First-principles data

BH adsorbed on Rh(111) already carrying 13.9 F adatoms per square nanometre, 1.01 nm² cell | rev-vdW-DF2 (remark: an adsorbed state may be short-lived) | shortest interfacial B–Rh bond, adsorbate B to surface Rh 2.06 angstrom | intramolecular B–H bond length of the adsorbed species 1.20 angstrom